Simulation summary

Crystal & Space group & Case & Functional & Remark & Result \\
\hline
NbHf$_4$TiC$_6$ & No. 156 & P substitutional on C (site 1 of 6), on 1 of 24 sublattice sites & r²SCAN+SOC & doubtful & density of states within about 0.4 eV of the Fermi energy 0.187 states/eV per atom \\
InNiY$_2$ & No. 123 & - & LDA & - & density of states within about 0.2 eV of the Fermi energy 0.645 states/eV per atom \\